Calculated properties

tetragonal CaTiPt$_{2}$Al in I-4m2 / r²SCAN-L / formation energy: -1.0 eV/atom
hexagonal Y$_{3}$O in P6$_{3}$22 / r²SCAN+rVV10 / formation energy: -1.6 eV/atom
Ti3N in R-3c / PET-MAD-S 1.6 (machine-learned potential) / formation energy: -1.1 eV/atom
rhombohedral Sc$_{2}$YAl$_{2}$N$_{5}$ in R-3m / PET-MAD-S 1.6 (machine-learned potential) / formation energy: -1.7 eV/atom
cubic MgScRhSn in F-43m / HSE06 / formation energy: -0.6 eV/atom
Ta2VSi2Ge in Cmmm / SG4 / formation energy: -0.3 eV/atom
monoclinic Cs$_{4}$Au$_{2}$HCl in P2/m / AM05 (remark: doubtful: it includes the strain energy of another functional's geometry) / formation energy: -0.6 eV/atom
cubic LiAg$_{2}$Si in Fm-3m / HSE06 / formation energy: -0.1 eV/atom
Zr3In2Ga in P4/mmm / HSE06 / formation energy: -0.5 eV/atom
cubic ordered W$_{0.75}$Mo$_{0.25}$ in Pm-3n / rev-vdW-DF2 (remark: doubtful: it includes the strain energy of another functional's geometry) / formation energy: 0.1 eV/atom
monoclinic Al$_{4}$HfZrN$_{4}$ in P2/m / r²SCAN+D3(BJ) / formation energy: -1.1 eV/atom
cubic ZrFeCo$_{4}$ in F-43m / MACE-MPA-0 (machine-learned potential) / formation energy: -0.2 eV/atom
rhombohedral In$_{2}$Ga$_{2}$AlSb$_{5}$ in R3m / HSE06 (remark: doubtful: it includes the strain energy of another functional's geometry) / formation energy: -0.2 eV/atom
NiCu4 in I4/m / r²SCAN+rVV10 / formation energy: 0.0 eV/atom
Li2RaGeSe4 in I-42m / r2SCAN / formation energy: -1.3 eV/atom
Ti4CSb2N in P-3m1 / LDA (remark: doubtful: it includes the strain energy of another functional's geometry) / formation energy: -1.1 eV/atom